Cd3HgSe2Te2 in Cmm2 was studied in mBJ, where its calculated largest gap near EF equals 1.131 eV and its calculated E_gap (HOMO-LUMO) equals 1.131 eV. Within B3LYP, Al_Ga (site 6 of 8) in ordered GaP₀.₈₇₅As₀.₁₂₅ in P3m1 (1 in 24) is found to have a calculated largest gap near EF of 2.369 eV and a calculated E_gap (HOMO-LUMO) of 2.369 eV. Within DFT (LDA), neutral C_I in Ba₂CN₂I₂ in C2/m (28-atom cell) is found to have a calculated largest gap near EF of 1.714 eV and a calculated E_gap (HOMO-LUMO) of 1.714 eV. Within r2SCAN+rVV10, In₂Zn₃Ge₃N₈ in Pm is found to have a calculated largest gap near EF of 0.403 eV and a calculated E_gap (HOMO-LUMO) of 0.403 eV.